First-principles data

Crystal	Space group	Case	Method	Remark	Result
Al2O3 on Ga-terminated GaAs(001)	-	Al atom (bonded to 6 O at 1.80 to 2.19 Å; 2.0 Å into the amorphous Al2O3 from the interface) in a stack	HSE06 ΔSCF	atoms' shifts narrowly missed their lab check; one small model of the interface; the frozen core made Al's shifts 12% off in test molecules	E_B − ⟨E_B⟩ for Al 2p (average taken inside the amorphous Al₂O₃) -1.02 eV
substrate-free ZrO₂ film 5 cation layers thick, cut parallel to the (110) plane of the tetragonal P42/nmc crystal	-	symmetry-restricted bare slab, Miller indices for a 3.6 × 3.6 × 5.2 Å cell	r2SCAN+rVV10	not checked against measurements; keeps its phase only while its symmetry is held	surface stress f along the 5.08 Å cell axis (f > 0 for tension) 3.95 N/m; surface stress τ transverse to the 5.08 Å unit-cell edge (τ > 0 tensile) 5.34 N/m; surface shear stress magnitude along the 5.08 Å cell vector 6.08 N/m
pair of neutral Al and W atoms in vacuum	-	spin-polarized (unrestricted), lowest state found	scalar-relativistic r2SCAN	-	⟨S²⟩ at 0.6 Å 0.81; ⟨S²⟩ at 0.7 Å 0.78; ⟨S²⟩ at 0.8 Å 0.87; ⟨S²⟩ at 0.9 Å 0.77; ⟨S²⟩ at 1 Å 0.77; ⟨S²⟩ at 1.1 Å 3.77
disilicon dinitride oxide	Cmc2₁	Al substitutional on Si, energetically preferred configuration in each charge state	HSE06	not checked against measurements	defect relaxation volume for q = 0 6.5 Å^3
a-SiO₂ (1.4 free OH nm⁻²)	-	etch step (*O)3SiF + HF(g) + HF(g) → (*O)2SiF2 + *OH + HF(g) (HF breaking the Si-O back bond, with a second HF as the proton's relay), Si site with initial bond lengths Si-F 1.58 Å and Si-O 1.63, 1.63, 1.65 Å, breaking the 1.65 Å bond, 1.45 nm² cell	r2SCAN+rVV10	a lower adsorbed state, with the proton already passed, may exist; one patch of a glass that a learned potential made; one site of one small amorphous model; other bonds change too; the surface is metastable, as it has a lower form	ZPE(TS) − ZPE(adsorbed reactant) -0.09 eV
the reaction cyclo[C(C(CH)(CH3))CHCHC(CH3)CHCH]* → cyclo[C(C(C)(CH3))CHCHC(CH3)CHCH]* + H* on Ru(0001)	-	-	rev-vdW-DF2	this method missed its lab check	activation energy from the adsorbed reactant 0.36 eV
interstitial H near the interface of HfO2/SiO2 on Si0.75Ge0.25(001) strained to Si	-	0.5 Å into the Si0.75Ge0.25 from interface 4, the lower (001) face of Si0.75Ge0.25 against SiO2, bonded to 1 Si at charge +1, bonded to 1 Si at charge -1	HSE06	one site in one model; this method missed its lab check; includes rebonding	mass-weighted displacement ΔQ between charge states +1 and -1 11.5 amu^½ Å
c-silicon	-	Re interstitial, energetically preferred configuration in each charge state	DD-r2SCAN	-	defect relaxation volume for q = 0 0.1 Å^3; strain derivative of the formation energy in charge state 0 under tensile biaxial strain in the (001) plane -1 meV/%; dE_f/dε (uniaxial stress ∥ [110], tensile ε > 0, q = 0) 0 meV/%
an isolated pair of neutral Kr and Ba atoms	-	lowest electronic state found, the interaction energy over the bare nuclei's repulsion	scalar-relativistic r2SCAN	not checked against measurements	interatomic screening function at 0.35 Å separation 0.0949; interatomic screening function at 0.4 Å separation 0.0744; interatomic screening function at 0.45 Å separation 0.0595; interatomic screening function at 0.5 Å separation 0.0488; interatomic screening function at 0.6 Å separation 0.0341; interatomic screening function at 0.7 Å separation 0.0237
amorphous indium gallium zinc oxide with an atomic ratio of In:Ga:Zn = 1:4:1	-	In atom (neighbours O at 2.07, 2.08, 2.12, 2.20 and 2.31 Å; nearest metal Zn at 2.89 Å; 4.87 Å from the defect) at an O vacancy (charge +1; the missing O was bonded to 1 In and 2 Ga; nearest metals Ga at 1.7 Å, In at 2.2 Å, Ga at 2.7 Å, In at 3.4 Å and Ga at 3.4 Å)	LAK on r2SCAN geometries	not checked against measurements; a learned potential made the glass; the isotropic part lacks core polarization; this form is never the stable one in HSE06	isotropic ¹¹⁵In HFCC 71.2 MHz; ¹¹⁵In hyperfine interaction along the principal axis of weakest coupling 70.4 MHz; ¹¹⁵In A-tensor principal value (middle by absolute value) 70.6 MHz; ¹¹⁵In hyperfine coupling tensor principal component (largest in magnitude) 72.6 MHz
gaseous WOF4(PMe3)	-	-	PBE0-D3(BJ)	-	R(W-O), central atom-ligand 1.681 angstrom; R(W-F), central atom-ligand 1.862 angstrom; R(W-P), central atom-ligand 2.813 angstrom; partial charge on the central W from IAO population analysis 2.18 e; net Bader charge on the W center 3.25 e
gas-phase ion-pair formation e⁻ + GeF4(SMe2) → GeF4⁻ + Me2S⁺ + e⁻	-	-	B2GP-PLYP-D3(BJ)//ωB97X-D3(BJ)	not checked against measurements	thermodynamic threshold energy at 0 K 7.61 eV